Simulation summary

r2SCAN+rVV10 run on polar orthorhombic ZrO2 whose cation sites are 3.12% Al and 3.12% Sc, with 1.56% of the O sites vacant to compensate, unstressed, one Zr30AlScO63 SQS, +P to −P along the lowest unconstrained path located, 32 f.u. switched (remark: not checked against measurements) finished: energy barrier to polarisation reversal, ΔEb = 29.7 meV per formula unit
DFT (LDA) run on Pca2₁ HfO2 with 3.12% Nb on cation sites and 1.56% N on anion sites, unstressed, one Hf31NbO63N SQS, +P to −P along the lowest unconstrained path located, 32 f.u. switched (remark: not checked against measurements) finished: energy barrier to polarisation reversal, ΔEb = 58.0 meV per formula unit
DFT (LDA) run on polar orthorhombic (Pca21) Hf0.5Zr0.5O2 with Y on 6.25% of the cation sites and compensating vacancies on 1.56% of the O sites, (001) film at 0% biaxial strain, one quasi-random Hf15Zr15Y2O63 cell, lowest unconstrained path found for polarization reversal in 32 formula units (remark: not checked against measurements; the path passes a structure below both polar states) finished: energy barrier to polarisation reversal, ΔEb = 34.0 meV per formula unit
DFT-PBEsol run on wurtzite AlN with Ca on 16.7% of the cation sites and Hf on 16.7% of the cation sites, stress-free, one quasi-random Al32Ca8Hf8N48 cell, lowest unconstrained path found for polarization reversal in 48 formula units (remark: not checked against measurements) finished: energy barrier to polarisation reversal, ΔEb = 39.0 meV per formula unit
DFT (LDA) run on Pca2₁ ZrO2 with 6.25% Sc on cation sites, compensated by vacancies on 1.56% of O sites, Zr30Sc2O63 SQS (one configuration), (111) film strained biaxially by +2%, collective polarization reversal, o-t-o path (remark: not checked against measurements) finished: energy barrier to polarisation reversal, ΔEb = 22.8 meV per formula unit, total energy change on polarization reversal with the dopant configuration frozen = 7.3 meV per formula unit, spontaneous polarization Ps (half the switched charge along c) = 46.9 μC/cm2
HSE06 on r2SCAN+rVV10 geometries run on wurtzite ZnO with Mg on 50% of the cation sites, (0001) film at -3% biaxial strain, one quasi-random Zn24Mg24O48 cell, lowest unconstrained path found for polarization reversal in 48 formula units (remark: not checked against measurements) finished: energy barrier to polarisation reversal, ΔEb = 57.5 meV per formula unit
DFT (LDA) run on Pca2₁ Hf0.5Zr0.5O2 with 12.5% Nb on cation sites and 6.25% N on anion sites, fully relaxed, one Hf14Zr14Nb4O60N4 SQS, uniform switching through the tetragonal P4_2/nmc structure (remark: not checked against measurements; the tetragonal structure is distorted) finished: energy barrier to polarisation reversal, ΔEb = 60.3 meV per formula unit, total energy change on polarization reversal with the dopant configuration frozen = -2.4 meV per formula unit, spontaneous polarization Ps (half the switched charge along c) = 57.6 μC/cm2
DFT-PBEsol run on Pca2₁ HfO2 with 3.12% Ba on cation sites, compensated by vacancies on 1.56% of O sites, Hf31BaO63 SQS (one configuration), (111) film strained biaxially by 0%, collective polarization reversal, o-t-o path (remark: not checked against measurements; the tetragonal structure is distorted) finished: energy barrier to polarisation reversal, ΔEb = 70.9 meV per formula unit, total energy change on polarization reversal with the dopant configuration frozen = 48.1 meV per formula unit, spontaneous polarization Ps (half the switched charge along c) = 49.4 μC/cm2
r2SCAN+rVV10 run on Pca2₁ HfO2 with La on 6.25% and W on 3.12% of the cation sites, zero stress, single Hf29La2WO64 SQS, homogeneous polarization switching via Pbcm, O ions crossing the cation planes (remark: not checked against measurements) finished: energy barrier to polarisation reversal, ΔEb = 153.3 meV per formula unit, total energy change on polarization reversal with the dopant configuration frozen = 2.8 meV per formula unit, spontaneous polarization Ps (half the switched charge along c) = 68.1 μC/cm2
HSE06 on r2SCAN+rVV10 geometries run on wurtzite GaN with Y on 8.33% of the cation sites, (0001) film at -1% biaxial strain, one quasi-random Ga44Y4N48 cell, uniform polarization reversal through the layered hexagonal structure (remark: not checked against measurements) finished: energy barrier to polarisation reversal, ΔEb = 548.2 meV per formula unit
HSE06 on r2SCAN+rVV10 geometries run on polar orthorhombic (Pca21) Hf0.5Zr0.5O2 with Y on 3.12% of the cation sites, Gd on 3.12% of the cation sites and compensating vacancies on 1.56% of the O sites, stress-free, one quasi-random Hf15Zr15YGdO63 cell, lowest unconstrained path found for polarization reversal in 32 formula units (remark: not checked against measurements) finished: energy barrier to polarisation reversal, ΔEb = 40.1 meV per formula unit
DFT (LDA) run on Pca2₁ ZrO2 with 3.12% Ca on cation sites, compensated by vacancies on 1.56% of O sites, (111) layer under equibiaxial strain of -3%, one Zr31CaO63 special quasi-random cell, domain-wall-free switching through Pbcm with oxygen displaced across the cation layers (remark: not checked against measurements) finished: energy barrier to polarisation reversal, ΔEb = 111.0 meV per formula unit, total energy change on polarization reversal with the dopant configuration frozen = -0.2 meV per formula unit, spontaneous polarization Ps (half the switched charge along c) = 67.4 μC/cm2
DFT-r2SCAN run on AlN (wurtzite), Yb content 16.7% of cation sites, unstressed, one Al40Yb8N48 SQS, +P to −P along the lowest unconstrained path located, 48 f.u. switched (remark: not checked against measurements) finished: energy barrier to polarisation reversal, ΔEb = 71.8 meV per formula unit
DFT (LDA) run on GaN (wurtzite), Lu content 41.7% of cation sites, unstressed, one Ga28Lu20N48 SQS, +P to −P along the lowest unconstrained path located, 48 f.u. switched (remark: not checked against measurements) finished: energy barrier to polarisation reversal, ΔEb = 68.0 meV per formula unit
DFT-PBEsol run on Pca2₁ HfO2 with 3.12% Ca on cation sites, compensated by vacancies on 1.56% of O sites, Hf31CaO63 SQS (one configuration), (001) film strained biaxially by -3%, collective polarization reversal, o-t-o path (remark: not checked against measurements) finished: energy barrier to polarisation reversal, ΔEb = 67.0 meV per formula unit, total energy change on polarization reversal with the dopant configuration frozen = 22.3 meV per formula unit, spontaneous polarization Ps (half the switched charge along c) = 58.2 μC/cm2
DFT-PBEsol run on polar orthorhombic (Pca21) Hf0.5Zr0.5O2 with Ca on 3.12% of the cation sites and compensating vacancies on 1.56% of the O sites, stress-free, one quasi-random Zr16Hf15CaO63 cell, uniform polarization reversal with oxygen crossing the cation planes, through Pbcm (remark: not checked against measurements) finished: energy barrier to polarisation reversal, ΔEb = 152.1 meV per formula unit, total energy change on polarization reversal with the dopant configuration frozen = 0.7 meV per formula unit, spontaneous polarization Ps (half the switched charge along c) = 65.7 μC/cm2
DFT-PBEsol run on Pca2₁ HfO2 with 3.12% Mg on cation sites, compensated by vacancies on 1.56% of O sites, (001) film under 0% biaxial strain, one quasirandom Hf31MgO63 supercell, lowest of the unconstrained polarization-reversal paths found, 32 f.u. reversed (remark: not checked against measurements; the path passes a structure below both polar states) finished: energy barrier to polarisation reversal, ΔEb = 30.8 meV per formula unit
HSE06 on r2SCAN+rVV10 geometries run on polar o-ZrO2 (Pca2_1) with a cation sublattice that is 12.5% V and 3.12% vacant, the vacancies compensating the V, zero stress, single Zr27V4O64 SQS, homogeneous polarization switching via Pbcm, O ions crossing the cation planes (remark: not checked against measurements) finished: energy barrier to polarisation reversal, ΔEb = 175.8 meV per formula unit
HSE06 on r2SCAN+rVV10 geometries run on AlN (wurtzite), In content 16.7% of cation sites, unstressed, one Al40In8N48 SQS, +P to −P along the lowest unconstrained path located, 48 f.u. switched (remark: not checked against measurements) finished: energy barrier to polarisation reversal, ΔEb = 90.3 meV per formula unit
DFT-r2SCAN run on Pca2₁ Hf0.5Zr0.5O2 with 3.12% Mg on cation sites, compensated by vacancies on 1.56% of O sites, (001) layer under equibiaxial strain of -2%, one Zr16Hf15MgO63 special quasi-random cell, domain-wall-free switching through Pbcm with oxygen displaced across the cation layers (remark: not checked against measurements) finished: energy barrier to polarisation reversal, ΔEb = 138.6 meV per formula unit, total energy change on polarization reversal with the dopant configuration frozen = 0.8 meV per formula unit, spontaneous polarization Ps (half the switched charge along c) = 65.8 μC/cm2
DFT-r2SCAN run on polar orthorhombic (Pca21) ZrO2 with Ba on 3.12% of the cation sites and compensating vacancies on 1.56% of the O sites, (001) film at -1% biaxial strain, one quasi-random Zr31BaO63 cell, uniform polarization reversal with oxygen crossing the cation planes, through Pbcm (remark: not checked against measurements) finished: energy barrier to polarisation reversal, ΔEb = 132.8 meV per formula unit, total energy change on polarization reversal with the dopant configuration frozen = -0.1 meV per formula unit, spontaneous polarization Ps (half the switched charge along c) = 63.3 μC/cm2
HSE06 on r2SCAN+rVV10 geometries run on wurtzite GaN with Be on 18.8% of the cation sites and compensating vacancies on 6.25% of the N sites, stress-free, one quasi-random Ga39Be9N45 cell, uniform polarization reversal through the layered hexagonal structure (remark: not checked against measurements) finished: energy barrier to polarisation reversal, ΔEb = 414.0 meV per formula unit
r2SCAN+rVV10 run on Al0.67Sc0.33N (wurtzite), La content 16.7% of cation sites, unstressed, one Al24Sc16La8N48 SQS, +P to −P along the lowest unconstrained path located, 48 f.u. switched (remark: not checked against measurements) finished: energy barrier to polarisation reversal, ΔEb = 35.6 meV per formula unit
HSE06 on r2SCAN+rVV10 geometries run on Ga0.75Sc0.25N (wurtzite), Al content 25% of cation sites, unstressed, one Ga24Sc12Al12N48 SQS, +P to −P along the lowest unconstrained path located, 48 f.u. switched (remark: not checked against measurements) finished: energy barrier to polarisation reversal, ΔEb = 79.0 meV per formula unit
DFT-r2SCAN run on wurtzite Al0.67Sc0.33N with B on 8.33% of the cation sites, stress-free, one quasi-random Al28Sc16B4N48 cell, uniform polarization reversal through the layered hexagonal structure (remark: not checked against measurements) finished: energy barrier to polarisation reversal, ΔEb = 130.8 meV per formula unit, total energy change on polarization reversal with the dopant configuration frozen = 22.6 meV per formula unit
HSE06 on r2SCAN+rVV10 geometries run on ZnO (wurtzite), Mg content 33.3% of cation sites, ε = -3% (biaxial), (0001) film, Zn32Mg16O48 SQS supercell, collective wurtzite-to-wurtzite inversion via the layered-hexagonal geometry (remark: not checked against measurements) finished: energy barrier to polarisation reversal, ΔEb = 366.5 meV per formula unit
r2SCAN+rVV10 run on polar orthorhombic Hf0.5Zr0.5O2 whose cation sites are 6.25% Y and 6.25% Gd, with 3.12% of the O sites vacant to compensate, zero stress, single Hf14Zr14Y2Gd2O62 SQS, homogeneous polarization switching via Pbcm, O ions crossing the cation planes (remark: not checked against measurements) finished: energy barrier to polarisation reversal, ΔEb = 166.8 meV per formula unit, total energy change on polarization reversal with the dopant configuration frozen = 22.8 meV per formula unit, spontaneous polarization Ps (half the switched charge along c) = 69.9 μC/cm2
DFT-PBEsol run on Pca2₁ Hf0.5Zr0.5O2 with Ca on 6.25% and W on 6.25% of the cation sites, unstressed, one Hf14Zr14Ca2W2O64 SQS, +P to −P along the lowest unconstrained path located, 32 f.u. switched (remark: not checked against measurements) finished: energy barrier to polarisation reversal, ΔEb = 25.8 meV per formula unit
DFT-r2SCAN run on Al0.67Sc0.33N (wurtzite), Ga content 16.7% of cation sites, unstressed, one Al24Sc16Ga8N48 SQS, +P to −P along the lowest unconstrained path located, 48 f.u. switched (remark: not checked against measurements) finished: energy barrier to polarisation reversal, ΔEb = 67.9 meV per formula unit
DFT-r2SCAN run on polar orthorhombic Hf0.5Zr0.5O2 whose cation sites are 6.25% Gd and 3.12% Ce, with 1.56% of the O sites vacant to compensate, zero stress, single Zr15Hf14Gd2CeO63 SQS, homogeneous polarization switching via Pbcm, O ions crossing the cation planes (remark: not checked against measurements) finished: energy barrier to polarisation reversal, ΔEb = 149.6 meV per formula unit, total energy change on polarization reversal with the dopant configuration frozen = 19.1 meV per formula unit, spontaneous polarization Ps (half the switched charge along c) = 69.0 μC/cm2
r2SCAN+rVV10 run on GaN (wurtzite), La content 8.33% of cation sites, ε = -2% (biaxial), (0001) film, Ga44La4N48 SQS supercell, collective wurtzite-to-wurtzite inversion via the layered-hexagonal geometry (remark: not checked against measurements) finished: energy barrier to polarisation reversal, ΔEb = 552.6 meV per formula unit, total energy change on polarization reversal with the dopant configuration frozen = 0.8 meV per formula unit, spontaneous polarization Ps (half the switched charge along c) = 135.1 μC/cm2
HSE06 on r2SCAN+rVV10 geometries run on Pca2₁ HfO2 with 6.25% Y on cation sites and 3.12% F on anion sites, zero stress, single Hf30Y2O62F2 SQS, homogeneous polarization switching via Pbcm, O ions crossing the cation planes (remark: not checked against measurements) finished: energy barrier to polarisation reversal, ΔEb = 189.5 meV per formula unit